B3LYP-D4/C-PCM gives the fourth transition state in the aqueous cleavage of the Si-Si bond of SiF3-Si(OH)3 (a cluster model of silicon) by F⁻ (3 further explicit waters, etchant at 1 mol/L, associative path; at this point: Si-O forms and H transfer) an internuclear distance of the scissile Si–Si bond to the leaving group of 5.158 Å, an absolute value of the imaginary frequency of 92 cm^-1, a Si···O distance for the bond being formed of 2.897 Å and an angle between the incoming and leaving groups at the reaction center of 53 °.
B3LYP-D4/C-PCM predicts that the first intermediate in the aqueous cleavage of the Si-Si bond of SiF3-SiH2OH (a cluster model of silicon) by water (3 further explicit waters, in pure water, associative path; at this point: adduct) has an internuclear distance of the scissile Si–Si bond to the leaving group of 2.343 Å, a length of the new Si-O bond of 1.692 Å and an angle between the newly formed bond and the leaving-group bond of 121 °.